Computed values

| Crystal | Symmetry | Method | Remark | Electron mass in the heaviest direction [mₑ] |
|---|---|---|---|---|
| ScIn₂Cl₅ | Pnma | r2SCAN+rVV10 | or more | 50 |
| Bi₃B₅O₁₂ | Pnma | DFT (r2SCAN) | or more | 50 |